Compound & Symmetry & System & Functional & Remark & Quadrupole coupling eQVzz/h of ⁵⁵Mn [MHz] & Field-gradient asymmetry η \\
\hline
wurtzite GaN & P63mc & Ge on Ga's site next to Mn on Ga's site, charge 0, spin 5/2, about C1 symmetry, nucleus: Mn with 4 N at 2.06 to 2.11 Å, part of the defect and with the most spin & HSE & not checked against measurements & 16.8 & 0.14 \\